Computed values

compound, symmetry, system, method, remark, result
otherwise hydrogen-terminated Ge(001) 2x1 surface, -, "reaction SiH2Cl2(g) → SiHCl2* + H* (dissociative adsorption) at the two atoms of one dimer (bare Ge and bare Ge), slab model with a 2.56 nm² lateral cell", r²SCAN+rVV10, not checked against measurements, binding energy before reaction (negative if bound) -0.41 eV; reaction energy relative to the separated reactants -1.81 eV
polar o-phase (Pca21) Hf₀.₅Zr₀.₅O₂ (011) film with 8 layers of metal ions and vacuum on both sides, -, "polar c axis, alternating Hf/Zr planes, Cl⁻ and H⁺ added to the positive and negative faces respectively, 1 of each per 37 Å² surface cell", r²SCAN+rVV10, not checked against measurements; sensitive to the arrangement of H; the k-mesh can miss a band edge, ionization energy at the positive polar face 8.40 eV; ionization energy (IE) at the face with negative polarization charge 5.75 eV; electron affinity (positive polarization face) 4.46 eV; EA of the negatively polarized surface 1.81 eV; computed band gap (counting any surface states) 3.94 eV
gaseous Mg(vinyl)Cl⁻, -, "doublet, anion of: chloro(vinyl)magnesium", ωB97X-D3(BJ), -, Mg Hirshfeld charge 0.04 e; vinyl ligand charge (Hirshfeld) -0.52 e; Cl Hirshfeld charge -0.51 e; integrated spin density on the Mg atom (Hirshfeld partitioning) 0.83; Hirshfeld-integrated spin density ρs on the ethenyl group 0.12; integrated spin density on the Cl atom (Hirshfeld partitioning) 0.05
"SiMe3(NMe2) adsorbed on GaN(0001), with OH on three in four of the top Ga atoms and H2O on the rest", -, "coverage 0.95 per nm², reacted: SiC5H16N (with H from the surface, unbound)", r²SCAN+rVV10, "not checked against measurements; the slab has an unscreened polarization field; the surface is metastable, as it has a lower form; other products may be lower", reactive adsorption energy from the gas (negative if exothermic) -0.91 eV
amorphous SiO2 with 4.1 OH per nm², -, "Mo(CO)6 adsorbed on a full inhibitor layer of benzotriazole (bound by benzotriazole + OH* → C6H4N3* + H2O; 2.1 per nm²), less one molecule per cell,, 1.45 nm² cell, gas at 10 Pa", transition-state theory on ωB97M-V//r²SCAN+rVV10, not checked against measurements; one patch of a glass that a learned potential made; the reference layer relaxed to a lower form; the slab has a lower form; with estimated vibrations, "lg θeq for molecular adsorption at 250 °C, with no reactions considered -7.3"
Ti + Pd system (two neutral atoms in free space), -, "lowest electronic state found, relative to the separated-atom limit", scalar-relativistic LDA, not checked against measurements, energy relative to the separated atoms at R = 0.6 Å 964.9 eV; energy relative to the separated atoms at R = 0.7 Å 536.8 eV; energy relative to the separated atoms at R = 0.8 Å 305.5 eV; energy relative to the separated atoms at R = 0.9 Å 180.1 eV; energy relative to the separated atoms at R = 1 Å 108.7 eV; energy relative to the separated atoms at R = 1.1 Å 65.75 eV
WClBr + Br⁻ channel of DEA to gaseous WClBr₂, -, -, PBE0-D3(BJ)//ωB97X-D3(BJ), not checked against measurements; a ground state's spin is unsure, minimum energy thermochemically required for the reaction at 0 K 0.56 eV
4H-SiC, -, "Cu on the Si site (Cu_{Si}), 4H polytype, charge 0, spin 3/2, on the hexagonal site of Si, about C3v symmetry, nucleus: Cu with 4 C at 2.01 to 2.02 Å, part of the defect and with the most spin", HSE06, -, ∫(ρ↑ − ρ↓) dV over the atom's Voronoi cell 0.678 electrons; s-projected spin magnetization within the atom's PAW sphere -0.012 electrons; Np↑ − Np↓ in the atom's PAW sphere 0.102 electrons; d-projected spin magnetization within the atom's PAW sphere 0.470 electrons
clean GaAs(001) β2(2×4), -, "reaction GaCl3(g) → GaCl2* + Cl* (dissociative adsorption) at the two atoms of one dimer (bare As and bare As), top-layer dimer, 2.55 nm² cell", r²SCAN+rVV10, -, "zero-point correction to Ea from the adsorbed state -0.03 eV; ZPE contribution to the saddle-point energy relative to the separated reactants -0.01 eV; ΔE_ZPE of adsorption, prior to reaction 0.02 eV; ΔZPE of reaction (separated reactants → product) 0.01 eV"
single silicon atom adsorbed on the Si-terminated (111) facet of TiSi₂ in the C54 structure, -, "ideal cut, with a the shortest axis and c the longest", RPBE + transition-state theory with r²SCAN vibrations, "the same calculation in r2SCAN missed its lab check on pure metals' adatoms; another, rearranged cut of this plane is lower; the path runs obliquely to this direction", "log10 of the single-defect diffusivity transverse to [-110] in cm² s⁻¹ at 300 °C -7.2; log10 of the surface-layer thickness–diffusivity product for mass transport (δD, cm^3 s^-1), 100 °C, across [-110], at exact stoichiometry -21.7; log10 of the surface-layer thickness–diffusivity product for mass transport (δD, cm^3 s^-1), 300 °C, across [-110], at exact stoichiometry -17.5; log10 of the surface-layer thickness–diffusivity product for mass transport (δD, cm^3 s^-1), 400 °C, across [-110], at exact stoichiometry -16.4"
InGaZnO₄ in the amorphous state, -, "O atom (bonded to 1 In, 1 Ga and 2 Zn; to 1 In, 1 Ga and 1 Zn without the defect; 2.56 Å from the defect) at an O vacancy (charge +2; the missing O was bonded to 1 In and 3 Zn; nearest metals Zn at 2.0 Å, Zn at 2.1 Å, In at 2.3 Å, Zn at 2.6 Å and In at 3.2 Å)", r2SCAN, such values missed their lab check; a learned potential made the glass, ¹⁷O quadrupolar coupling constant C_Q 2.62 MHz; asymmetry parameter of the nuclear quadrupole interaction 0.89
amorphous In-Ga-Zn oxide (In:Ga:Zn = 1:1:2), -, "Zn atom (bonded to 4 O at 1.91 to 2.09 Å), defect-free, quenched sample 2", r2SCAN, "such values missed their lab check; a learned potential made the glass; the sign means little, as η is near 1", QCC C_Q for Zn-67 28.6 MHz; asymmetry parameter of the nuclear quadrupole interaction 0.92
clean W(110), -, "(cyclopentadienyl)tris(dimethylamido)hafnium adsorbed on a full inhibitor layer of trimethoxy(propyl)silane (bound by Si(nPr)(OMe)3 → SiC5H13O2* + CH2O* + ½ H2; 2.0 per nm²), 1.48 nm² of surface per supercell", transition-state theory on optB88-vdW//r²SCAN+rVV10, not checked against measurements; with estimated vibrations, "Arrhenius activation energy of molecular desorption at 250 °C 1.05 eV; 150 °C rate constant for desorption as the intact molecule, as log10(k/s⁻¹) 6.6; 250 °C rate constant for desorption as the intact molecule, as log10(k/s⁻¹) 9.0; 350 °C rate constant for desorption as the intact molecule, as log10(k/s⁻¹) 10.6"
wurtzite AlN, P63mc, "Ag on Al's site, in its lowest form at each charge", DD-r²SCAN, not checked against measurements, "relaxation volume in charge state -1 with the Fermi level at the valence band maximum 9.7 Å3; relaxation volume in charge state -1 with the Fermi level at the conduction band minimum 2.7 Å3; sensitivity of the defect formation energy to biaxial tensile strain in the (001) plane, charge state -1, electron chemical potential at the VBM -353 meV/%; formation energy change per unit tensile strain under [100] uniaxial stress, q = -1, EF at the valence band maximum -126 meV/%"
anatase polymorph of TiO₂ with 2 Sc and 1 W incorporated substitutionally at Ti sites for every 8 formula units, -, "lowest-energy ordering found, stress-free Cm structure, ideal anatase setting with a ≤ b, clamped single-domain response at 0 K", r²SCAN+rVV10 with PBEsol's Born charges and ε∞, "this method missed its lab check; a very soft mode makes the permittivity uncertain along one axis; functionals disagree over twofold along one direction; functionals disagree on whether it's polar; the cell is polar, so this may be a frozen ferroelectric's response", min. principal dielectric constant (static) 21.1; intermediate principal static relative permittivity 75.4; static dielectric constant εs (largest principal component) 286
supported Fe_4 cluster on a single layer of MoS₂, -, no chemical reaction with the support, r²SCAN+rVV10 in VASP, this method missed its lab check; the flat form isn't level, energy of the heaped or upright form less the flat-lying form -0.78 eV